Compound & Symmetry & Functional & Result \\
\hline
InSiSe$_{3}$ & P-31m, no. 162 & r2SCAN+rVV10 & shear modulus 18.6 GPa; Young's modulus E 46.9 GPa; Poisson ratio 0.26; D$_{calc}$ 5.05 g/cm3; bulk modulus of elasticity 26.0 GPa; universal anisotropy factor A$_{U}$ 4.4 \\
Y2PdGe & Amm2 & r²SCAN & electric field gradient V$_{zz}$ at Pd 12.7 ×10²¹ V/m²; η of the EFG at Pd 0.17; magnitude of e²qQ/h at the Pd site 203 MHz; highest Pd NQR frequency 60.6 MHz; electric field gradient V$_{zz}$ at Ge 1.50 ×10²¹ V/m²; η of the EFG at Ge 0.95 \\
Sn$_{2}$CaS$_{5}$ & P-1, no. 2 & r2SCAN+rVV10 & electron DOS mass m$_{de}$ 0.33 m0; effective density of states in the conduction band at room temperature 4.7e+18 per cm³; energy separation between the two lowest conduction bands 0.84 eV; valence-band hole effective mass 0.95 m0; density-of-states mass m$_{d}$* for holes 3.2 m0; effective density of states at the valence band edge at room temperature 1.4e+20 per cm³ \\
Nb3VSe6 & P6322 & HSE06 & theoretical band gap E$_{g}$ 0.00 eV \\